DFT results

MoO2(acac)2 adsorbed on Mo(110) precovered with 14.3 Zn per nm², 1.75 nm² cell, acac: acetylacetonate by rev-vdW-DF2 (remark: this method missed its lab check on clean surfaces; an adsorbed state may be short-lived; it binds differently on the clean surface) -> change in adsorption energy from the clean surface (positive if weaker) 4.32 eV